Within r2SCAN+U, GaCoTlF6 [C2, no. 5] is found to have a total magnetic moment per atom of 0.33 μB/atom.